Calculated properties

* Nb3Rh (space group Pm-3n), +1.5% biaxial strain in the (001) plane, other dimensions held: PET-MAD-S 1.6 (machine-learned potential) lowest Γ-point phonon frequency excluding acoustic modes (imaginary reported as negative) 112.9 cm-1
* Y2SnSe4 (space group C2/m): HSE06 lowest Γ-point phonon frequency excluding acoustic modes (imaginary reported as negative) 38.19 cm-1
* Ru4Zn2SnGe (space group P4/mmm): PBEsol lowest Γ-point phonon frequency excluding acoustic modes (imaginary reported as negative) 78.28 cm-1, phonon-limited basal-plane resistivity at 300 K 16.79 uOhm cm, ρc (phonon-limited, 300 K) 19.50 uOhm cm, λep 0.500, electronic mean free path at T = 300 K 4.214 nm
* In2NaRbBr4 (space group P2/m, no. 10), constrained to the KNaIn2Br4 lattice: PBEsol lowest Γ-point phonon frequency excluding acoustic modes (imaginary reported as negative) 18.79 cm-1, average high-frequency dielectric constant 4.127, orientationally averaged refractive index in the long-wavelength limit 2.031
* C54 titanium disilicide, +2.4% strain along [100], no Poisson relaxation: r2SCAN lowest Γ-point phonon frequency excluding acoustic modes (imaginary reported as negative) 182.6 cm-1
* MnP-type palladium monosilicide (space group Pnma, no. 62), biaxially strained by -2% in the (001) plane: HSE06 lowest Γ-point phonon frequency excluding acoustic modes (imaginary reported as negative) 98.45 cm-1
* V4Hf (space group C2/m, no. 12), constrained to the HfNb4 lattice: HSE06 lowest Γ-point phonon frequency excluding acoustic modes (imaginary reported as negative) -101.7 cm-1
* PtMn3N antiperovskite: BEEF-vdW (remark: not the ground state) lowest Γ-point phonon frequency excluding acoustic modes (imaginary reported as negative) 131.4 cm-1